GGA-PBEsol predicts that Ba2HfZrO6 in P4/mmm, No. 123 has a unit cell dimension a of 4.172 Å and a c-axis length of 8.346 Å.